DFT results

gas-phase dissociative electron attachment e⁻ + Zn(allyl)Cl → ZnCl + allyl⁻ by ωB97M-V//ωB97X-D3(BJ) (remark: not checked against measurements) → thermochemical threshold at 0 K 2.00 eV
4H-SiC (P63mc), Ru on Si's site, on the 2b site with 4 C neighbours at a mean 1.89 Å, in the growth that favours it most, with chemical potentials relative to the elements of -0.73 eV for Ru and -0.59 eV for Si by r²SCAN with HSE06 band edges (remark: not checked against measurements) → defect formation energy at the valence band maximum (q = +2) 2.94 eV, defect formation energy at the valence band maximum (q = +1) 3.23 eV, defect formation energy at the valence band maximum (q = 0) 4.15 eV, defect formation energy at the valence band maximum (q = -1) 6.97 eV, defect formation energy at the valence band maximum (q = -2) 10.31 eV, formation energy ΔE_f with the Fermi level at the center of the bandgap 4.15 eV
N2 adsorbed on Cu(111) by rev-vdW-DF2 (remark: this method missed its lab check) → ΔE_ads (negative for stable adsorption) -0.07 eV, formation energy (reference species: NH3(g), H2(g)) 1.62 eV
bilayer of a-HfO2 on top of a-InGaZnO4, added F atom (bonded to 2 Hf at 2.04 to 2.11 Å with an angle of 131°; 2.4 Å into the amorphous HfO2 from the interface) at an O vacancy with added 2 F (charge 0; 0.8 Å into the amorphous HfO2 from the interface) in a stack by HSE06 (remark: one small model of the interface; includes a wider rearrangement of the stack; atoms move off their sites) → ground-state F partial charge from intrinsic atomic orbitals -0.48 e
interstitial H in loosely packed, low-density amorphous InGaZnO4 (5.53 g/cm³), 168-atom sample no. 6, Fermi level at the conduction band minimum, against ½H2 by HSE06 (remark: a learned potential made the glass; not checked against measurements; includes a lasting rearrangement of the glass) → formation energy at the energetically preferred site for a hydroxyl beside a pair of trapped electrons, net charge -1 -0.23 eV
monoclinic Ga2O3, substitutional magnesium on the gallium site, charge +1, spin 1, on the Ga site with 6 O at a mean 2.00 Å, about C1 symmetry, nucleus: Ga with 4 O at 1.81 to 1.90 Å, 4.58 Å from the atom with the most spin by PBEsol on HSE06 geometries (remark: the isotropic part lacks core polarization) → ⁶⁹Ga isotropic hyperfine coupling -24.7 MHz, Ga-69 dipolar hyperfine constant A_dip (A∥ = A_iso + 2A_dip) -0.57 MHz
amorphous Al2O3 film surface carrying 7.2 fluorine atoms per nm², ligand transfer F* + Sn(acac)2 → acac* + SnF(acac), which hands acac to a top Al atom (originally bonded to 2 O and 2 F), 1.11 nm² cell by r²SCAN+rVV10 (remark: one patch of a glass that a learned potential made; the surface is metastable, as it has a lower form) → zero-point energy correction to the activation barrier, relative to the adsorbed state -0.01 eV, zero-point correction to the apparent activation barrier, measured from the separated reactants 0.00 eV, ZPVE correction to the adsorption energy before reaction 0.01 eV, change in zero-point energy from the separated reactants to the separated products 0.01 eV
diamond cubic Si (Fd-3m), interstitial Hf, net spin 3 μB at charge +1 and 2 μB at charge 0 by HISS + one-dimensional multiphonon theory with HSE06 coupling (remark: the spin is unsure; from an extrapolated curve; other routes probably dominate; such values missed their lab check badly, and real capture can be far faster) → σ_n(T = 300 K) for direct multiphonon capture of an electron at a defect of charge +1 1e-14 cm²
gadolinium-doped Hf0.5Zr0.5O2 in the polar Pca2_1 phase, Gd on 18.8% of cation sites with compensating V_O on 4.69% of O sites, stress-free, one quasi-random Hf13Zr13Gd6O61 cell by r2SCAN (remark: not checked against measurements; the polar phase is strongly distorted; a more distorted form of the stress-free polar phase is lower) → bulk modulus (Voigt–Reuss–Hill average) 195 GPa, shear modulus (Voigt–Reuss–Hill average) 81 GPa
amorphous oxide with a metal composition of In:Ga:Zn = 4:1:1, In atom (neighbours O at 2.06, 2.10, 2.12, 2.21 and 2.21 Å; nearest metal Ga at 3.12 Å; 2.29 Å from the defect) at an O vacancy (charge +2; the missing O was bonded to 2 In and 2 Ga; nearest metals Ga at 2.2 Å, In at 2.3 Å, In at 2.5 Å, Ga at 2.8 Å and Zn at 3.3 Å) by LAK ΔSCF on r²SCAN geometries (remark: not checked against measurements; a learned potential made the glass; includes a lasting rearrangement of the glass; without the cell's charged background, about 0.2 eV higher per unit of positive charge) → ΔBE(In 3d) relative to the In mean in the defect-free film 0.07 eV
one CO2 molecule on free-standing monolayer h-BN with a four-atom hole (one N and its three neighbours) whose 6 rim atoms are replaced by O by RPBE-D3(0) on r²SCAN+rVV10 geometries (remark: r2SCAN+rVV10 missed its lab check on the few such cases measured; partly strain, at r2SCAN+rVV10's lattice constant) → ΔE (free gas → permeation TS) 0.65 eV, activation barrier E_a for the physisorbed species to penetrate the sheet 0.84 eV, ΔE‡ (in-pore well → highest point of the path through) 0.25 eV
amorphous In-Ga-Zn oxide (In:Ga:Zn = 5:1:6), O atom (bonded to 2 In and 1 Zn at 1.95 to 2.09 Å), defect-free, quenched sample 4 by r2SCAN (remark: such values missed their lab check; a learned potential made the glass) → ¹⁷O quadrupole coupling constant (C_Q) 4.40 MHz, asymmetry η_Q of the quadrupole coupling tensor 0.27
interface between bcc niobium (110) and fcc copper (111), listed from the bottom up, matched at 10:14 surface cells, strained by up to 1.6%, each crystal's close-packed rows turned from the last one's by 9° by r²SCAN + Landauer transport (remark: this method missed its lab check; an idealized interface) → area-specific resistance 0.722 fΩ m², average reflection probability R for electrons incident from the lower Nb side 62.7 %, average probability that an electron coming from the upper Cu is reflected 37.8 %, area-normalized Landauer conductance 0.6954 ×10¹⁵ S/m²
reaction SiH3Cl* → SiH3* + Cl* on Si-terminated NiSi2(111) precovered with 3.3 (EtCp) per nm², 1.54 nm² cell by optB88-vdW//rev-vdW-DF2 (remark: the same calculation in rev-vdW-DF2 missed its lab check on clean surfaces' barriers; the layer has a lower arrangement that the search missed; the barrier may be too high, as the path starts above the reactants' lowest state; the surface itself rearranges; the search may have missed a lower arrangement of the layer) → activation barrier relative to the adsorbed reactant 1.45 eV, E_TS relative to the gas-phase reactant 1.01 eV
Si3Ge (P-4m2) with Bi on 4.17% of the Si sites (1.5×10²¹ cm⁻³), ordered alloy, periodic array of neutral dopants, site beside 2 Si and 2 Ge, at the undoped r2SCAN lattice, site symmetry mm2, no spin-orbit coupling by r2SCAN (remark: not checked against measurements; another form is close in energy, and other methods may prefer it) → ratio of free-electron concentration to dopant concentration 1
neutral loss of CO on electron ionization of gaseous GaBr3(CO) (products: GaBr3⁺ + CO + 2 e⁻) by ωB97M-V//ωB97X-D3(BJ) (remark: not checked against measurements) → thermochemical threshold at 0 K 10.62 eV
product complex for MoOF4 + Si(NH2)3 → MoOF3 + SiF(NH2)3 in the gas phase, doublet; second reactant: a molecular model of a K centre, which is a threefold Si with an unpaired electron; surface modeled: silicon nitride by ωB97X-D3(BJ) → N_α − N_β on the first reactant fragment 0.98
perovskite SrTiO3 with 2 La for Sr and 2 Sc for Ti in 8 formula units, one quasi-random cell, stress-free, space group Cc, pseudocubic axes a ≤ b ≤ c, single domain at 0 K and fixed strain by LDA (remark: the same calculation in r2SCAN+rVV10 missed its lab check; the field probably drives it into or near another form; the cell is polar, so this may be a frozen ferroelectric's response; its symmetry isn't settled; omits the quantum motion that keeps real SrTiO3 non-polar) → ΔD/(ε_0 ΔE) along c between E = ±1 MV/cm 178, ΔP_c at 1 MV/cm (E ∥ c, stiffer sense) 6.36 μC cm⁻², W_st at 1 MV/cm (along c, stiffer sense) 2.88 J/cm³, induced dipole moment per unit volume at 1 MV/cm along +c or −c, whichever is dielectrically softer 24.96 μC cm⁻², U_stored (E = 1 MV/cm, E ∥ c, softer polarity) 13.74 J/cm³
dissociation of adsorbed CH2NH into CH2N* and H* on Si-terminated Mo5Si3(110) by harmonic transition-state theory on optB88-vdW//rev-vdW-DF2 (remark: the same calculation in rev-vdW-DF2 missed its lab check on barriers) → log₁₀ of the forward rate constant k_f (s⁻¹) at 200 °C -1.4, log₁₀ of the forward rate constant k_f (s⁻¹) at 300 °C 1.2, log₁₀ of the forward rate constant k_f (s⁻¹) at 400 °C 3.1, base-10 logarithm of the per-site reverse rate constant in s⁻¹ at 300 °C and unit coverages -0.8, log₁₀ of the surface reaction probability per collision from the gas phase at 300 °C 0.0
gas-phase ligand exchange RuCp2 + AlCl3 → RuCpCl + AlCpCl2 by ωB97X-D3(BJ) → TS entropy at 298 K and 1 bar relative to separated reactants (singlet pathway, step 1 of 2) -158.2 J/(mol K), vibrational zero-point term in H(TS) − H(separated reactants) for elementary step 1 of 2 along the singlet route 0.0 kJ/mol
isolated neutral Ne–P diatomic system, lowest electronic state found, relative to the separate atoms by scalar-relativistic LDA (remark: not checked against measurements) → V(r = 0.1 Å) 11145.9 eV, V(r = 0.125 Å) 7824.2 eV, V(r = 0.15 Å) 5779.1 eV, V(r = 0.2 Å) 3435.8 eV, V(r = 0.25 Å) 2170.8 eV, V(r = 0.3 Å) 1435.4 eV
Mo (Im-3m, no. 229), nickel on a molybdenum site at a coherent twin boundary (CTB) on (112) by r2SCAN (remark: not checked against measurements) → ΔE_seg (site adjacent to the fault plane, nearest position, negative = segregation favored) -0.232 eV, segregation energy at the lowest-energy site near the fault (negative = bound) -0.486 eV
gaseous GaH(NMe2), name: (dimethylamido)hydridogallium by ωB97X-D3(BJ) → Hirshfeld charge of the gallium atom 0.30 e, Hirshfeld charge of the lone H atom attached to the central Ga atom -0.12 e, Hirshfeld partial charge of the N(CH3)2 ligand -0.18 e, net Hirshfeld spin population at the Ga site 0.77, Hirshfeld spin population of the monatomic H ligand on the central Ga 0.13, sum of Hirshfeld atomic spin populations over the dimethylamido ligand 0.10
Ca2 Cd1 Pt2 (Immm, no. 71), r2SCAN structure, axes a < b < c by r²SCAN with spin–orbit coupling → G/A (ballistic) across (111) 0.507 ×10¹⁵ S/m²